DFT results

Formula  Symmetry  Functional  Bulk modulus B [GPa]
intermetallic Ti4W5  P-3m1  PBEsol  205